{"compound": "VO5P", "space_group": "No. 40", "method": "DFT-r2SCAN", "magnetic moment per atom [μ_B/atom]": 0.00}
{"compound": "Mn3Te2Cl4", "space_group": "No. 14", "method": "r²SCAN+rVV10", "mass per unit volume [g/cm^3]": 4.20, "energy relative to competing phases [meV/atom]": 77, "atomisation energy per atom [eV/atom]": 3.47}
{"compound": "MnPdGa", "space_group": "P63/mmc", "method": "DFT-r2SCAN", "volume per atom [Å³/atom]": 14.9}
{"compound": "ZrIBr", "space_group": "No. 157", "method": "DFT-r2SCAN", "bulk modulus K [GPa]": 15}
{"compound": "NiCo2", "space_group": "No. 62", "method": "DFT-PBEsol", "shear modulus [GPa]": 121, "modulus of elasticity [GPa]": 310}
{"compound": "Pd17La2(11-20)", "space_group": "No. 166", "system": "different surface termination", "method": "DFT-r2SCAN", "γ_surf [J m⁻²]": 1.50}
{"compound": "Ni3La4Ca2N6", "space_group": "No. 107", "method": "DFT-r2SCAN", "calculated smallest direct band-gap energy Eg,dir [eV]": 0.07, "calculated band-gap energy (incl. SOC) [eV]": 0.00}
{"compound": "ThCr2Si2-type Cu2BaS2", "method": "DFT-r2SCAN", "electronic dielectric permittivity εel (r2SCAN meta-GGA)": 8.48}
{"compound": "Rh2ScAs2", "space_group": "No. 139", "method": "DFT-r2SCAN", "mass per unit volume [g/cm^3]": 8.01, "atomisation energy per atom [eV/atom]": 4.86, "DOS at the Fermi level [per eV per atom]": 0.61}
{"compound": "InSe", "space_group": "No. 88", "method": "r²SCAN+rVV10", "magnetic moment per atom [μ_B/atom]": 0.00}
{"compound": "Mn2La3C3", "space_group": "No. 139", "method": "DFT-r2SCAN", "shear modulus [GPa]": 47, "modulus of elasticity [GPa]": 119}
{"compound": "RhTaHf3", "space_group": "No. 107", "method": "DFT-r2SCAN", "heat of formation [eV/atom]": -0.30}
{"compound": "Mo5P3", "space_group": "No. 11", "method": "r²SCAN+rVV10", "heat of formation [eV/atom]": -0.35}
{"compound": "Ta2AlGaO8", "space_group": "No. 82", "method": "DFT-r2SCAN", "bulk modulus K [GPa]": 254}
{"compound": "Cu2RuCa3", "space_group": "No. 193", "method": "DFT-r2SCAN", "mass per unit volume [g/cm^3]": 3.97, "energy relative to competing phases [meV/atom]": 125, "atomisation energy per atom [eV/atom]": 3.34, "DOS at the Fermi level [per eV per atom]": 0.47}
{"compound": "Pt3BiO4(310)", "space_group": "No. 223", "method": "DFT-PBEsol", "γ_surf [J m⁻²]": 0.36}
{"compound": "MnP-type PtGe(001)", "method": "DFT-r2SCAN", "work function [eV]": 4.76}
{"compound": "AlHTe", "space_group": "P3m1", "method": "r²SCAN+rVV10", "calculated smallest direct band-gap energy Eg,dir [eV]": 1.24}
{"compound": "WCrCoCaSe6", "space_group": "No. 1", "method": "DFT-r2SCAN", "remark": "the magnetic order is undecided", "magnetic moment per atom [μ_B/atom]": 0.17}
{"compound": "Ti4Fe4La8GeAsP2N12", "space_group": "No. 25", "method": "DFT-r2SCAN", "heat of formation [eV/atom]": -1.47}
{"compound": "ZnLaO2", "space_group": "No. 164", "method": "DFT-r2SCAN", "volume per atom [Å³/atom]": 19.6}
{"compound": "Be2MgLi3P3", "space_group": "No. 107", "method": "DFT-r2SCAN", "magnetic moment per atom [μ_B/atom]": 0.00}
{"compound": "Fe2Ta3Si", "space_group": "No. 227", "method": "DFT-r2SCAN", "magnetic moment per atom [μ_B/atom]": 0.00}
{"compound": "AcMnN2", "space_group": "I-42d", "method": "DFT-r2SCAN", "bulk modulus K [GPa]": 128}